First-principles data

| formula | symmetry | functional | bulk modulus K [GPa] |
|---|---|---|---|
| Ba₃O | No. 67 | LDA | 10 |
| LiTi₄N₄ | No. 87 | r2SCAN+rVV10 | 191 |
| NaNb6Se8 | P-3 | r2SCAN+rVV10 | 89 |
| CuBe2GaS4 | I-4 | r2SCAN | 93 |